First-principles data

compound, space group, case, lab value, functional, remark, result
Zn3SeTe2, Cc, "(010) surface, 6.3 Å film", -, HISS+SOC, -, calculated band gap 2.6 eV
Ta4ZnGaC2, P-6m2, -, -, r2SCAN+SOC, doubtful: it includes the strain energy of another functional's geometry, formation energy -0.5 eV per atom
hexagonal AuIn2La3Mg3(10-10) surface, No. 189, 19.9 Å thin film, -, r2SCAN, -, mean distance to the nearest neighbour 3.043 Å; distance between the film's outermost nuclei 18.78 Å; shortest distance between two atoms 2.931 Å
tetragonal Fe4Pt5, No. 139, -, -, MEAM (force field), without LO-TO splitting, highest zone-center phonon frequency 211 cm⁻¹
orthorhombic Al4CoNi3, No. 47, "substitutional Cu on the Co site, on 1 of 4 sublattice sites", -, r2SCAN, -, density of states within about 0.4 eV of the Fermi level 0.474 states/eV per atom
TiSn2TaS8, P2/m, -, -, rev-vdW-DF2, -, volume 22 Å³ per atom
triclinic Cu4Ge2S4Se3TeZn2, No. 1, -, -, PET-OMAD-S (machine-learned potential), -, bulk modulus 71 GPa
monoclinic Cu4Ge4U3, No. 12, "substitutional Ga on the Ge site (6-fold site), on 1 of 12 sublattice sites", -, PET-OMat-S (machine-learned potential), -, substitution energy 0.2 eV
monoclinic Ag3KO6Rb2, No. 10, -, -, HSE06, doubtful: it includes the strain energy of another functional's geometry, energy of mixing from RbAgO2 and KAgO2 in the Pmmm structure 1.551 meV/atom
trigonal CdHg2S4Zn, No. 156, -, -, GAM, -, mean electron effective mass 0.10 electron masses
orthorhombic CuF6Sr2, No. 64, "substitutional Li on the Cu site, on 1 of 4 sublattice sites", -, DD-RSH-CAM, doubtful, calculated widest gap near the Fermi level 5.763 eV
Sr2Zn3Ga5, P-4m2, -, -, r2SCAN, -, lattice constant a 4.341 Å; lattice constant c 10.82 Å
hexagonal AlFe3Nb2, No. 194, -, -, PET-OMat-S (machine-learned potential), -, formation energy -0.3 eV per atom
wurtzite gallium arsenide, -, "substitutional Ta on the Ga site, on 1 of 24 sublattice sites", -, HSE06, -, lattice constant a 4.017 Å; lattice constant c 6.614 Å; mean distance from the doped site to its 4 nearest neighbours 2.533 Å; change in volume per atom 0.787 %
rhombohedral AlBaZn2, No. 166, -, -, SevenNet-l3i5 (machine-learned potential), -, volume 26 Å³ per atom
monoclinic PSb3Sr4Zn2, No. 8, -, -, r2SCAN, -, formation energy -1.0 eV per atom
rhombohedral Cr2MoO6V, No. 146, "neutral Cr vacancy defect (site 1 of 2), vs. pure elements, 40 atoms/cell", -, PBEsol, -, formation energy 1.0 eV
monoclinic CrITe2, No. 12, "sheet, 2 monolayers", -, HSE06+D3(BJ), -, largest spin moment on one atom 3.432 μB
cubic Ag3NaS4Zr, No. 215, -, -, r2SCAN, -, hole mass (harmonic mean over directions) 0.773 m_e; shear modulus (Hill average) 13.13 GPa; Young's modulus (Hill average) 34.98 GPa; elastic constant C11 63.70 GPa; elastic constant C12 20.33 GPa; elastic constant C44 9.27 GPa
orthorhombic Hf5Sb3, No. 69, "neutral H at an interstitial site, hafnium-rich, 32 atoms/cell", -, r2SCAN, -, formation energy -0.7 eV
tetragonal cadmium telluride, No. 136, -, "CdTe (zincblende, F-43m): density = 5.87 g/cm³", PBEsol, -, lattice constant a 7.911 Å; lattice constant c 4.616 Å; density 5.518 g/cm³; mean distance to the nearest neighbour 2.791 Å; mean distance from Cd to its 4 nearest neighbours 2.819 Å
CaRuRhAs2, I-4m2, "(100) surface, 8.2 Å film", -, PBEsol, -, work function 4.3 eV
orthorhombic AuCs3Ge4(001) surface, No. 59, 12.2 Å thin film, -, r2SCAN+D3(BJ)-ATM, -, ionization potential 2.9 eV
LiO2, Pa-3, "(001) surface, 12.0 Å film", -, r2SCAN, "doubtful: the cells may be in different spin or electronic states, so their differences needn't come from the stated change", surface energy -0.3 J/m²